Simulation summary

Compound	Space group	Theory	Result
Rb2Hg4ScAlTe8	P222	r2SCAN	m$_h$* (harmonic average over directions) 1.215 mₑ; E$_{mix}$ (ref. RbHg$_2$ScTe$_4$ and RbHg$_2$AlTe$_4$, both I222) 2.327 meV/atom
ZrTi$_2$Pt$_2$NiGe$_3$	Cm, #8	r²SCAN+rVV10	m$_h$* (harmonic average over directions) 0.602 mₑ; E$_{mix}$ (ref. Ti$_3$Pt$_2$NiGe$_3$ and Zr$_3$Pt$_2$NiGe$_3$, both Imm2) 15.12 meV/atom